We ran DFT-HSE06 on Cs3Ag3As2 (R-3m) (at the lattice parameters of Cs3Ag3P2) and found that its calculated minimum direct energy gap is 2.107 eV.